DFT results

crystal & system & theory & number of vacant Hf sites left & number of vacant O sites left & number of atoms left out of place (interstitial, shifted or on another element's site) & number of atoms that took a like atom's site & final distance of the struck atom from its site [Å] \\
\hline
hafnium oxide & primary knock-on hafnium atom, monoclinic baddeleyite structure, axes a < b < c, β = 99°, bonded to 7 O, 192-atom cell at 0 K, kicked along [1 0.27 -0.19], 39° from pointing at a bonded neighbour, on a line that passes 0.9 Å from the O atom 4.3 Å ahead, one trajectory after a recoil of 11.9 eV & r2SCAN molecular dynamics & 0.00 & 0.00 & 1 & 0.00 & 1.3 \\